Simulation summary

formula & system & method & remark & intrinsic-atomic-orbital (IAO) charge of As (ground state) [e] \\
\hline
SiO2 on Si(110) & added As atom (bonded to 2 O at 1.77 Å and 1 Si at 2.45 Å; 1.5 Å into the amorphous SiO2 from the interface) at a Si dangling bond (backed by two O and one Si) with As in place of the Si (charge 0; 1.5 Å into the amorphous SiO2 from the interface) in a stack & HSE06 & one small model of the interface & 0.94 \\
Al2O3 on cation-terminated In0.5Ga0.5As(001) & As atom (bonded to 1 Si at 2.52 Å, 1 Ga at 2.59 Å and 2 In at 2.63 to 2.67 Å; bonded to the added Si; 1.9 Å into the In0.5Ga0.5As from the interface) at a Ga dangling bond (backed by two As and one O) with Si in place of the Ga (charge +1; spin moment 1 μB; 0.5 Å into the In0.5Ga0.5As from the interface) in a stack & HSE06 & one small model of the interface; the alloy is an ordered stand-in; the defect has rebonded away from its first site & -0.21 \\